| Crystal | Space group | System | Method | Result |
|---|---|---|---|---|
| cubic SrTiO₃ | - | rhenium-on-strontium substitution (Re_Sr) | HSE | nearest-neighbour Re–O distance, charge state +1 1.95 angstrom; Re dopant offset from the lattice site at q = +1 1.11 angstrom |
| YAG (Y₃Al₅O₁₂) | Ia3̄d, cubic | rhenium-on-yttrium substitution (Re_Y) | DD-RSH-CAM | nearest-neighbour Re–O distance, charge state -2 2.06 angstrom; Re dopant offset from the lattice site at q = -2 1.04 angstrom |